We ran r²SCAN+rVV10 on BaPdSnBi (Cmcm) and found that its B_0 is 57 GPa. When Rh3In2S2 (R-3m) is calculated with r2SCAN meta-GGA, the B_0 is 112 GPa. When Ca2Nb2O7 (Fd-3m) is calculated with r2SCAN meta-GGA, the B_0 is 155 GPa. When Sc4Ga3Ge (Pmm2) is calculated with r2SCAN meta-GGA, the B_0 is 87 GPa. We ran r2SCAN meta-GGA on ZrPt2Zn3 (P6/mmm) and found that its B_0 is 167 GPa. When Ca2NbWO6 (P2_1/c) is calculated with r²SCAN+U, the B_0 is 176 GPa. When CoGaGe (P4/nmm) is calculated with r2SCAN meta-GGA, the B_0 is 133 GPa. We ran r2SCAN meta-GGA on Mg3PtAl3Si2 (P-62m) and found that its B_0 is 94 GPa. We ran r2SCAN meta-GGA on Mg3Zr2Cu4 (P-3m1) and found that its B_0 is 94 GPa. When TaPt7 (C2/m) is calculated with r2SCAN meta-GGA, the B_0 is 274 GPa. We ran r2SCAN meta-GGA on CoCN2 (P6_3/mmc) and found that its B_0 is 124 GPa. We ran r2SCAN meta-GGA on Ca3Al2TiO8 (P2_1) and found that its B_0 is 163 GPa. When Hf4N3 (C2/m) is calculated with r2SCAN meta-GGA, the B_0 is 232 GPa. When Sc12Co6Ga (Im-3) is calculated with r2SCAN meta-GGA, the B_0 is 76 GPa. We ran r²SCAN+rVV10 on C12H10Br2N2 (P2_1/c) and found that its B_0 is 13 GPa. We ran r2SCAN meta-GGA on CaFeAl9 (P6_3/mmc) and found that its B_0 is 80 GPa. When KLaTe2 (R-3m) is calculated with r²SCAN+rVV10, the B_0 is 29 GPa. When PdAl2 (Pnma) is calculated with r2SCAN meta-GGA, the B_0 is 126 GPa. We ran r2SCAN meta-GGA on ScMg5Ga6 (Immm) and found that its B_0 is 60 GPa. When C6H9AsO6 (R3c) is calculated with r²SCAN+rVV10, the B_0 is 12 GPa. When Sr2La4Sb3N2 (I4/mmm) is calculated with r²SCAN+rVV10, the B_0 is 59 GPa. When V12Au3Al (Pmmm) is calculated with r2SCAN meta-GGA, the B_0 is 148 GPa. We ran r2SCAN meta-GGA on Ti3Zn4Al2 (C2/m) and found that its B_0 is 119 GPa. We ran r2SCAN meta-GGA on Sc3Ru3Ge2Si (P-62m) and found that its B_0 is 162 GPa.